Simulation summary

crystal & symmetry & functional & density of states within about 0.4 eV of the Fermi level [states/eV per atom] & spin polarisation near the Fermi level [%] & largest spin moment on one atom [μB] \\
\hline
orthorhombic Cu2Co3Ru3 & Pmm2, No. 25 & r2SCAN & 0.858 & -6.72 & 2.064 \\